NbTe$_2$ (niobium(IV) telluride) (space group R$\bar{3}$c)
functional: rev-vdW-DF2
E$_f$: -0.42 eV/atom

TcIn14Al16SnSb32 (space group P-42m)
functional: r2SCAN+rVV10
E$_f$: -0.16 eV/atom

Y$_2$Te$_3$ (diyttrium tritelluride) (space group R$\bar{3}$m)
functional: r2SCAN meta-GGA
E$_f$: -1.62 eV/atom

Ag$_3$CdO$_4$ (space group Pm$\bar{3}$n)
functional: r2SCAN meta-GGA
E$_f$: -0.39 eV/atom

ordered W$_{0.5}$Mo$_{0.5}$O$_3$ (space group P3)
functional: r2SCAN meta-GGA
E$_f$: -2.18 eV/atom

Rb$_2$Ir$_3$Ge$_2$As (space group Cmcm)
functional: r2SCAN meta-GGA
E$_f$: -0.38 eV/atom

spinel lithium orthomolybdate
functional: r2SCAN meta-GGA
E$_f$: -2.31 eV/atom
measured: Li2MoO4 (hexagonal, R-3): formation enthalpy -1521 kJ/mol

copper cadmium gallium oxide (Cu2CdGaO4) (space group I-42m)
functional: r2SCAN meta-GGA
E$_f$: -1.15 eV/atom

ZnIn2Se4 (space group Fd-3m)
functional: r2SCAN+rVV10
E$_f$: -0.71 eV/atom

Cu$_{16}$Al$_{16}$SnTe$_{15}$S$_{16}$ (space group P1)
functional: B3LYP
E$_f$: -0.78 eV/atom

KHf$_4$Zr$_2$N$_7$ (space group R$\bar{3}$m)
functional: r2SCAN meta-GGA
E$_f$: -1.78 eV/atom

MgWO$_4$ (magnesium wolframate) (space group C2)
functional: DFT (PBEsol)
E$_f$: -2.39 eV/atom
measured: MgWO4 (monoclinic, P2/c): formation enthalpy -1535 kJ/mol (298 K)

SmBO3 (space group Pnma)
functional: HSE06 hybrid DFT
E$_f$: -3.18 eV/atom

Nb$_2$S$_3$ (space group P$\bar{3}$1m)
functional: DFT (PBEsol)
E$_f$: -1.23 eV/atom

HfZrBr8 (space group P2)
functional: r2SCAN meta-GGA
E$_f$: -1.60 eV/atom

Sc3AsSe3 (space group I4132)
functional: r2SCAN meta-GGA
E$_f$: -1.85 eV/atom